O8SiZr3 (space group I-42m, No. 121)
functional: LDA
total magnetic moment per atom: 0.00 μ_B/atom

strontium magnesium tetrafluoride (space group Cmc21, No. 36)
functional: r2SCAN
total magnetic moment per atom: 0.00 μ_B/atom

K2Pd2Sn (space group Immm, No. 71)
functional: r2SCAN+rVV10
total magnetic moment per atom: 0.00 μ_B/atom

Cu2HgS4Sn (space group I-42m, No. 121)
functional: r2SCAN
total magnetic moment per atom: 0.00 μ_B/atom

Al4Ca3O10Zn (space group Pca21, No. 29)
functional: r2SCAN
total magnetic moment per atom: 0.00 μ_B/atom

Sc3Te4 (space group Cmmm, No. 65)
functional: r2SCAN
total magnetic moment per atom: 0.00 μ_B/atom

cubic cadmium peroxide
functional: r2SCAN
total magnetic moment per atom: 0.00 μ_B/atom

Cu2Ge2Y (space group I4/mmm, No. 139)
functional: r2SCAN
total magnetic moment per atom: 0.00 μ_B/atom